amorphous InGaZnO4 of low density (5.53 g/cm³), O atom (of a hydroxyl; neighbours Ga at 1.91 Å (which has 5 O), In at 2.18 Å (5 O); H at 0.973 Å; 0.97 Å from the defect) at interstitial H (charge -1; as a hydroxyl; nearest metals Ga at 2.4 Å, In at 2.8 Å, In at 2.8 Å, Ga at 2.9 Å and Zn at 2.9 Å) | LAK on r2SCAN geometries (remark: such values missed their lab check; a learned potential made the glass; it may ionize in a larger cell; metals trap two of the electrons, and in HSE06 such forms are almost never as stable as charge +1; includes a lasting rearrangement of the glass) | quadrupole coupling C_Q of ¹⁷O -6.58 MHz | field-gradient asymmetry η 0.48